Calculated properties

When Hg2SnBr6 (space group P-1, no. 2) is calculated with r2SCAN+rVV10, the atomic volume is 32.4 Å³/atom.

We ran r²SCAN on In2F3 (space group P-1, no. 2) and found that its atomic volume is 18.3 Å³/atom.

When Sc6FeGa2 (space group P-62m) is calculated with r²SCAN, the atomic volume is 20.6 Å³/atom.

We ran r²SCAN on Ca2Pt2ZnAl (space group Ibam, no. 72) and found that its atomic volume is 20.7 Å³/atom.